Simulation summary

| compound | symmetry | system | expt. | method | result |
|---|---|---|---|---|---|
| fcc Pd | - | - | bulk modulus 184 GPa (fcc) | GFN1-xTB (tight binding) | bulk elastic modulus 150 GPa |
| S2Te2VW | No. 187 | - | - | DFT (PBE) | DOS within ~0.2 eV of EF 0.347 states/eV per atom; spin polarization ratio near the Fermi energy -35.66 %; largest on-site spin moment 0.877 Bohr magnetons |
| Zn4VN4 | P-43m | - | - | MACE-MPA-0 (machine-learned potential) | min. optical phonon freq. at Γ (imag. as negative) -38.71 cm⁻¹ |
| Cu3Au-type MnPt3 | - | at the lattice parameters of Pt3Zn | - | CHGNet 0.3.0 (machine-learned potential) | bulk elastic modulus 151 GPa |
| Pb2ScNbO6 | Amm2 | - | - | DFT (PBEsol) | direction-averaged hole mass mh (harmonic mean) 0.571 m_0 |
| stannite-type Cu2NiS4Sn | - | - | - | DFT (PBE) | heat of formation -0.3 eV per atom |
| Au14Ca6Ge7Ni | No. 6 | - | - | DFT (PBE) | net spin moment 0.0 μB/atom |
| ScTaVZr | No. 25 | +2.25% biaxial strain in (001), no Poisson relaxation | - | revPBE | theoretical band-gap energy 0.0 eV |